DFT results

optB88-vdW//rev-vdW-DF2 gives the reaction Cu(dmap)2* → Cu(CH3N(CH3)CH2C(CH3)O)(dmap)* + H* on Al-terminated θ-CuAl2(001) precovered with 3.8 CH3 per nm² (1.83 nm² cell, dmap: 1-dimethylamino-2-propoxide) (remark: the same calculation in rev-vdW-DF2 missed its lab check on clean surfaces' barriers; the barrier may be too high, as the path starts above the reactants' lowest state; the surface itself rearranges; the layer rearranges into a higher form than its reference, and a lower one may exist; the search may have missed a lower arrangement of the layer; it binds differently on the clean surface) a coverage-induced shift of the transition-state energy from its clean-surface value, both relative to the gas phase of 0.41 eV.

RPBE//rev-vdW-DF2 predicts that the reaction MoH2Cp2* → MoH2(Cp)* + (Cp)* on Mo(110) precovered with 1.1 (Cp) per nm² (slab area 1.75 × 10⁻¹⁴ cm² per cell) (remark: the barrier may be far too high, as the path may not begin at the reactant's lowest pose; the clean surface was searched harder than the layer; the clean surface's value is doubtful) has a coverage-induced shift of the transition-state energy from its clean-surface value, both relative to the gas phase of 0.64 eV.

RPBE//rev-vdW-DF2 predicts that the reaction Rh(acac)(cod)* → Rh(CH3C(O)CHC(CH2)O)(cod)* + H* on Rh(111) precovered with 5.7 NH per nm² (1.57 nm² cell, acac: acetylacetonate, cod: 1,5-cyclooctadiene) (remark: it binds differently on the clean surface) has a coverage-induced shift of the transition-state energy from its clean-surface value, both relative to the gas phase of 2.63 eV.

r2SCAN+rVV10//rev-vdW-DF2 predicts that the reaction N2H4* → NH2NH* + H* on Ru(0001) precovered with 0.6 cymene per nm² (1.59 nm² cell, cymene: p-cymene) (remark: the same calculation in rev-vdW-DF2 missed its lab check on clean surfaces' barriers; the clean surface's cell may differ in width) has a coverage-induced shift of the transition-state energy from its clean-surface value, both relative to the gas phase of 0.29 eV.

optB88-vdW//rev-vdW-DF2 predicts that the reaction Ir(MeCp)(chd)* → Ir(cyclo[CH2CHCHCHCHCH])(MeCp)* + H* on Ir(111) precovered with 7.4 O per nm² (1.61 nm² cell, chd: 1,3-cyclohexadiene) (remark: the same calculation in rev-vdW-DF2 missed its lab check on clean surfaces' barriers) has a coverage-induced shift of the transition-state energy from its clean-surface value, both relative to the gas phase of -0.14 eV.